Formula, Case, Functional, Remark, Result
CCC adsorbed on the Co/Si-terminated CoSi(100) surface, -, rev-vdW-DF2, -, Bader net charge Q_ads -2.46 e; adsorption-induced work function shift Δφ for a surface area of 1.17 nm² per adsorbate 0.03 eV; top harmonic vibrational frequency of the adsorbed species 1575 cm⁻¹
SiPh(OMe)3 adsorbed on bare W(110), "coverage 0.67 per nm², intact", r2SCAN+rVV10, -, "sum of the net atomic Bader charges over the adsorbate -1.39 e; adsorbate-induced work-function shift, Δφ -1.52 eV"
imidazole adsorbed on bare β-Mo2N(001), "coverage 0.69 per nm², intact", r2SCAN+rVV10, "the surface is metastable, as it has a lower form", "sum of the net atomic Bader charges over the adsorbate -0.93 e; adsorbate-induced work-function shift, Δφ -0.16 eV"
BCl3 on the GaN(0001) surface with 3/4 ML NH2 and 1/4 ML NH3 on the top Ga atoms, "coverage 0.95 per nm², intact", r2SCAN+rVV10, the slab has an unscreened polarization field, sum of the net atomic Bader charges over the adsorbate -0.06 e; VL shift upon adsorption 1.47 eV
Mo((CH3)3CN)2(C2H5)Cl adsorbed on Mo(110), -, rev-vdW-DF2, "a bond is so stretched that an adsorbate may be little more than its pieces; some starts fell apart, so it may be short-lived", Bader net charge Q_ads -1.52 e; adsorption-induced work function shift Δφ for a surface area of 1.75 nm² per adsorbate -0.98 eV; top harmonic vibrational frequency of the adsorbed species 3025 cm⁻¹
"CF2 adsorption complex on O-terminated TiN(111), with the O overlayer continuing the N sublattice at 1 ML and one third of its atoms bonded to H", "coverage 1.08 per nm², intact", r2SCAN+rVV10, "an idealized termination; at best metastable, as a reacted form is lower in r2SCAN+rVV10", "sum of the net atomic Bader charges over the adsorbate 0.10 e; adsorbate-induced work-function shift, Δφ 0.50 eV"
Sn(NMe2)4 adsorbed on bare Co(0001), "coverage 0.68 per nm², intact", r2SCAN+rVV10, "at best metastable, as a reacted form is lower in r2SCAN+rVV10", "sum of the net atomic Bader charges over the adsorbate -0.28 e; adsorbate-induced work-function shift, Δφ -1.34 eV; magnitude of the net Hirshfeld spin moment on the adsorbate 0.20 μB"
MoI2/Mo3Si(110) (Si-terminated), -, rev-vdW-DF2, -, Bader net charge Q_ads -0.33 e; adsorption-induced work function shift Δφ for a surface area of 1.35 nm² per adsorbate 0.13 eV; top harmonic vibrational frequency of the adsorbed species 211 cm⁻¹